Computed values

compound; space group; case; functional; electron affinity [eV]
Sc2O2(SeO3); P21/c; (21-1) surface, ending in OSe (out of Sc2OSe) over O, half a plane of O, half a plane of O, O, 2 O, O, 2 Sc (out of Sc2OSe) and Sc2OSe, from the bulk band edges; r2SCAN; 2.25
Cu2InGaTe4; #121; (101) facet, outermost layer a half-occupied layer of In, subsurface Te, from the bulk band edges; r2SCAN+rVV10; 4.69
Gd2Mo4O15; #2; (1-10) facet, outermost layer O, subsurface Gd and O, from the bulk band edges; HSE06; 3.91
AgCu3In4Te8; #1; (102) facet, outermost layer Te, subsurface Cu2In2Te2, from the bulk band edges; HSE06; 4.23
PbTe2; #205; (110) facet, outermost layer a half-occupied layer of Pb2Te2, subsurface Te, from the bulk band edges; r2SCAN+rVV10; 3.75
MgP2; #96; (100) facet, outermost layer 2 P, subsurface Mg, from the bulk band edges; HSE06; 3.63
KGdMo2O8; P-1; (01-1) surface, ending in O over O and 2 O, from the bulk band edges; r2SCAN; 4.09
ScAl7N8; #8; (021) facet, outermost layer ScAl3N4, subsurface N, from the bulk band edges; HSE06; 0.38
BaAg6F12; #166; (10-11) facet, outermost layer a half-occupied layer of BaF2, subsurface F, from the bulk band edges; r2SCAN; 5.84
Bi3TaO7; #20; (010) facet, outermost layer O (out of 4 O), subsurface 2 Bi, 3 O (out of 4 O) and 2 O, from the bulk band edges; HSE06; 2.11
Cu2GaAlTe4; #82; (110) facet, outermost layer CuGaTe2, subsurface CuAlTe2, from the bulk band edges; r2SCAN+rVV10; 3.86
Sr3Ge2As4; #14; (10-1) facet, outermost layer Ge, subsurface GeAs, from the bulk band edges; r2SCAN+rVV10; 3.00
K3Na(SO4)2; P-3m1; (10-10) surface, ending in half a plane of KNa over 2 O, from the bulk band edges; r2SCAN; -1.03
ZnAl2SeS3; #1; (001) facet, outermost layer a half-occupied layer of Al, subsurface Se, from the bulk band edges; HSE06; 3.37
La4Zr3O12; #2; (031) facet, outermost layer La4Zr3O12, subsurface La4Zr3O12, from the bulk band edges; HSE06; 0.50
K3BAs2; #15; (11-1) facet, outermost layer K, subsurface As, from the bulk band edges; r2SCAN+rVV10; 1.36